First-principles data

According to an independent-particle absorption spectrum (r2SCAN+U), NdCu3Fe4O12 (space group Im-3) has a limiting solar efficiency of a film 100 nm thick of 28.3 %.